Computed values

| formula | space group | theory | remark | K2CaSn2S4–K2CaGe2S4 mixing energy (C2/m endmembers as reference) [meV atom⁻¹] |
|---|---|---|---|---|
| SnCaK2GeS4 | #8 | PBEsol | doubtful: the cell and its end members may not have kept one structure | 1.433 |